Task: estimate the r2SCAN result for an O atom (neighbours Ga at 2.01 Å (which has 5 O), In at 2.15 Å (7 O), In at 2.16 Å (5 O), In at 2.49 Å (4 O); 4.29 Å from the defect) at an O vacancy holding one H (charge 0; as H on metal; the missing O was bonded to 1 In, 1 Ga and 1 Zn; nearest metals Ga at 1.7 Å, Zn at 2.2 Å, In at 2.3 Å, Ga at 2.8 Å and Ga at 3.3 Å) in amorphous InGaZnO4 of low density (5.53 g/cm³) (remark: a learned potential made the glass; it may ionize in a larger cell; this form is never the stable one in HSE06).
Answer: integrated s spin density within the atom's PAW sphere 0.009 electrons and p-electron spin moment of the atom within its PAW sphere 0.034 electrons